According to HSE06, AlAu (#198) (same cell size and shape as PdAl) has a mean density of states in a window of roughly ±0.2 eV centred on E<sub>F</sub> of 0.167 states/eV per atom.
At the SCAN level, PtGeS (#29) shows an average volume per atom of 17 A^3/atom.
According to PBEsol, Ni<sub>3</sub>CoMn (#8) has a mean density of states in a window of roughly ±0.4 eV centred on E<sub>F</sub> of 1.466 states/eV per atom, a spin polarisation in the vicinity of the Fermi level of -27.47 % and a maximum spin magnetic moment on a single atom of 1.652 μ_B.
At the PBEsol level, NiMn<sub>2</sub>Cr (#225) (remark: doubtful) shows a magnetic moment per atom of 1.0 μ_B/atom.
According to AM05, TaNi2Si2 (I4/mmm) has a formation energy from the elements of -0.6 eV/atom.
According to PBEsol, Sr4N2ClI (R-3m) has an average volume per atom of 24 A^3/atom.
At the MACE-MPA-0 (machine-learned potential) level, Al<sub>2</sub>Pt<sub>2</sub>VTa (#115) (remark: without LO-TO splitting) shows a highest optical phonon frequency at Γ of 271 cm^-1.
According to r2SCAN+D4, Sb2Ga3BP6 (Pmm2) (remark: doubtful: it includes the strain energy of another functional's geometry) has a formation energy from the elements of 0.0 eV/atom.